DFT results

[optB88-vdW//rev-vdW-DF2] reaction Ru(cod)(CO)3* → Ru(cod)(CO)2* + CO* on Ru(0001) precovered with 1.3 cod per nm², 1.59 nm² cell, cod: 1,5-cyclooctadiene (remark: the same calculation in rev-vdW-DF2 missed its lab check on clean surfaces' barriers; no saddle, as the path falls straight to the products; the top lies below the separated reactants or products): energy of the highest point on the proposed path relative to the gas-phase reactant = -4.07 eV
[ωB97M-V/SMD//B3LYP-D4] aqueous cleavage of the Si-Si bond of SiH(OH)-Si on an edge of a ten-atom silicon cage capped with H, as on a (100) face (a cluster model of silicon), by F⁻ with NH4⁺, associative reaction path, 1 M etchant as a preformed complex, 3 added explicit waters (remark: this method missed its lab check; B3LYP-D4 and ωB97M-V disagree, so the saddle may be misplaced): Gibbs free energy barrier at 25 °C (largest rise from the reactants or any preceding minimum) = 41.8 kJ mol⁻¹, log10 of the per-bond transition state theory rate in s⁻¹ at 25 °C with 1 M preformed etchant complex = 5.5
[r2SCAN+rVV10] phosphosilicate glass (PSG) with P:Si = 1:8 (Si32P4O74 model), one NO molecule, at one cell's bottleneck, in a ring of 6 Si, 2 P and 8 O atoms, centred 1.5 Å from the nearest atom of the undisturbed glass, closest contact N to O 2.16 Å, at the transition state (remark: the glass is a bond-switching model; the search can miss sites where the gas takes an electron or reacts): overall charge on the molecule by Bader partitioning = -0.11 e, molecular spin moment ratio μ_mol/μ_free = 0.99, molecular bond length = 1.179 angstrom, largest single-atom displacement of the glass network = 0.91 angstrom, distortion energy of the glass matrix = 0.49 eV
[optB88-vdW//rev-vdW-DF2] CHOH adsorbed on Mo(110) precovered with 2.7 N(CH3)2 per nm², 1.12 nm² cell (remark: the same calculation in rev-vdW-DF2 missed its lab check on clean surfaces): formation energy relative to CH4(g), H2O(g) and H2(g) = 0.97 eV
[harmonic transition-state theory on RPBE//rev-vdW-DF2] reaction IrCp(CO)2* → Ir(CO)2* + (Cp)* on Ir(111) precovered with 5.0 O per nm², slab area 1.61 × 10⁻¹⁴ cm² per cell (remark: DFT didn't follow the whole path; may be too fast, as any rise to the separated fragments isn't counted): log₁₀ of the reaction probability per gas-surface collision at 300 °C, without blocking by the layer = -6.5
[ωB97M-V//ωB97X-D3(BJ)] gas-phase dissociation SiMe3(hfac) → SiMe3 + hfac, hfac: hexafluoroacetylacetonato (remark: not checked against measurements): bond cleavage energy at 0 K = 4.71 eV
[r2SCAN] amorphous oxide of In and Ga in the atomic ratio 1:5, O atom (bonded to 3 Ga; 2.77 Å from the defect) at interstitial H (charge -1; as H on metal; nearest metals Ga at 1.6 Å, In at 2.3 Å, Ga at 3.0 Å, In at 3.1 Å and Ga at 3.2 Å) (remark: such values missed their lab check; a learned potential made the glass; usually not the lowest form at this charge): ¹⁷O C_Q = 3.60 MHz, η (EFG) = 0.27
[LDA] polar Pca2₁ phase of ZrO2 doped with N on 3.12% of anion sites and compensated by vacancies on 1.56% of O sites, Zr32O61N2 supercell of a (111) film at +2% biaxial strain, uniform switching path through the tetragonal structure (remark: not checked against measurements; probably an upper bound; the tetragonal structure is distorted): transition-state energy for polarization switching, relative to the initial polar state = 19.4 meV per formula unit